Computed values

We ran HSE06+D3(BJ) on Al2InGaTeSe3 in Pm (remark: doubtful: it includes the strain energy of another functional's geometry) and found that its ΔH_mix relative to In₃GaTeSe₃ (R3m) and Al₃GaTeSe₃ (R3m) is -11.22 meV atom⁻¹. We ran WC on ordered Sc₀.₂₅In₀.₂₅Ga₀.₂₅Al₀.₂₅N in No. 6 (remark: doubtful: it includes the strain energy of another functional's geometry) and found that its heat of formation is -0.89 eV per atom. We ran hybrid DFT (HSE06) on SnPt₇Al₄ in No. 8 (near configuration) (remark: doubtful: it includes the strain energy of another functional's geometry) and found that its defect–defect interaction energy (negative if attractive) is 1.259 eV. When SrMgAl4 in P6/mmm is calculated with DFT (PBEsol), the D(E) averaged from about 0.2 eV below to about 0.2 eV above EF is 0.506 states/eV per atom, the GH is 23.99 GPa, the Young's modulus E in the Hill approximation is 61.34 GPa, the stiffness matrix element C11 is 89.84 GPa, the stiffness matrix element C12 is 40.56 GPa and the stiffness matrix element C13 is 23.72 GPa. When Ag₃Sc₂AlO₆ in No. 12 is calculated with DFT (PBEsol), the static k value is 12.5. In experiments on AuPb3 (I-42m), the band gap is 0 eV (tetragonal, a metal, no gap). We ran HSE12s on AuPb₃ in No. 121 and found that its calculated bandgap energy is 0.00 eV. When the (11-20) facet of Ba₂H₃I in No. 164 (4.4 Å slab) is calculated with DFT (r2SCAN), the ionization potential (IP) is 4.66 eV. When the (11-20) facet of Cs₄ZnAs₂ in No. 166 (15.4 Å slab) is calculated with optB88-vdW, the ionization potential (IP) is 1.89 eV. When V₃NiPt in No. 63 is calculated with PET-OMat-S (machine-learned potential), the average volume per atom is 13.2 Å³ per atom. When a neutral yttrium vacancy in YCoSb₂ in No. 129 (calculated in a cell of 32 atoms) is calculated with DFT (PBEsol), the D(E) averaged from about 0.4 eV below to about 0.4 eV above EF is 0.626 states/eV per atom, the spin polarization ratio near the Fermi energy is -5.18 %, the total spin magnetic moment of the cell is 5.202 Bohr magnetons and the maximum local spin moment is 0.737 Bohr magnetons. We ran DFT (PBEsol) on Ir₄Cd₃Si in No. 69 and found that its D(E) averaged from about 0.4 eV below to about 0.4 eV above EF is 0.471 states/eV per atom. We ran DFT (PBEsol) on ordered PbSn₂ZnSe₀.₅S₃.₅ in No. 1 and found that its directionally averaged hole effective mass (harmonic mean) is 0.372 m_0 and its ΔH_mix relative to PbSn₂ZnS₄ (Cm) and PbSn₂ZnSe₄ (Cm) is -1.713 meV atom⁻¹. We ran DFT (r2SCAN) on the (100) facet of CrRh₈ in No. 139 (8.0 Å slab) and found that its γ_surf is 2.65 J m⁻². When BaTiV₂O₈ in No. 164 is calculated with DFT (r2SCAN), the calculated maximum bandgap in the neighbourhood of the Fermi energy is 2.672 eV and the calculated E_LUMO − E_HOMO is 2.672 eV. When a neutral niobium vacancy in NbW₃ in No. 225 (calculated in a cell of 32 atoms) is calculated with hybrid DFT (HSE06), the D(E) averaged from about 0.4 eV below to about 0.4 eV above EF is 0.436 states/eV per atom. We ran DFT (r2SCAN) on MnBiAsO₅ in No. 2 and found that its maximum local spin moment is 4.343 Bohr magnetons. We ran DFT (r2SCAN) on a substitutional zinc impurity at the boron site in CrGaB₂O₆ in No. 148 (1 out of 8) and found that its total spin magnetic moment of the cell is 11 Bohr magnetons and its maximum local spin moment is 2.835 Bohr magnetons. We ran DFT (PBEsol) on a neutral fluorine vacancy (next to 4 Ba and 5 F) in Ba₇F₁₂Cl₂ in No. 174 (calculated in a cell of 42 atoms) and found that its total spin magnetic moment of the cell is 1 Bohr magnetons and its maximum local spin moment is 0.043 Bohr magnetons. When a neutral gold vacancy in LaAuOS in No. 67 (32 atoms per supercell, pure elements as reference) is calculated with MS0 (remark: doubtful: it includes the strain energy of another functional's geometry), the E_f is 0.51 eV. We ran hybrid DFT (HSE06) on a neutral tin vacancy (site 1 of 2) in CdSnSe₂ in No. 2 (calculated in a cell of 24 atoms) and found that its calculated E_LUMO − E_HOMO is 0.185 eV. We ran DFT (PBEsol) on In2Al2GaP3S3 in Pmm2 and found that its CBM effective mass is 0.22 m_0. When the (10-11) facet of Ca₄Ga₂Al in No. 166 (8.7 Å slab) is calculated with DFT (PBEsol), the γ_surf is 0.88 J m⁻². We ran DFT (LDA) on a 2D slab of WSTe and found that its conduction band minimum below the vacuum level is 3.99 eV. We ran DFT (PBEsol) on the (100) surface of In4GaP2As3 in C2 (18.7 Å film) and found that its conduction band minimum below the vacuum level is 3.84 eV. We ran DFT (r2SCAN) on a neutral scandium vacancy (next to 3 Au, 4 Ga and 1 Zn) in Sc₄AuZnGa₂ in No. 166 (32 atoms per supercell, pure elements as reference) and found that its E_f is 1.88 eV. We ran DFT (PBEsol) on the (001) facet of ZrTiSn in No. 139 (7.8 Å slab) and found that its net magnetic moment μ is 0.15 μB/atom. When neutral interstitial germanium in GeSi₂ in No. 53 (calculated in a cell of 24 atoms) is calculated with DFT (r2SCAN), the largest displacement of a host atom is 1.485 Å. We ran DFT (PBEsol) on a neutral gallium vacancy (site 1 of 3) in Sr₃Ag₂Ga₇ in No. 12 (36 atoms per supercell, pure elements as reference) and found that its E_f is 1.39 eV. When the (110) facet of Ir₈Cu in No. 139 (17.2 Å slab) is calculated with DFT (PBEsol), the γ_surf is 3.25 J m⁻². We ran HSE06+D3(BJ) on ordered InSe₀.₈₇₅S₀.₁₂₅ in No. 156 and found that its calculated maximum bandgap in the neighbourhood of the Fermi energy is 1.182 eV and its calculated E_LUMO − E_HOMO is 1.182 eV. We ran hybrid DFT (HSE06) on the (100) facet of AgIn in No. 11 (9.7 Å slab) (remark: doubtful: it includes the strain energy of another functional's geometry) and found that its γ_surf is 0.50 J m⁻². We ran DFT (PBEsol) on a neutral selenium vacancy (site 2 of 3) in La₈P₃Se₅ in No. 166 (calculated in a cell of 32 atoms) and found that its D(E) averaged from about 0.4 eV below to about 0.4 eV above EF is 0.513 states/eV per atom.